DFT results

compound  space group  case  theory  density of states within about 0.4 eV of the Fermi level [states/eV per atom]
MoSe3  Cmcm  -  LDA  0.581
Ir3Rh  C2/m  neutral Ir vacancy defect (site 3 of 3), calculated in a cell of 32 atoms  PBEsol  1.065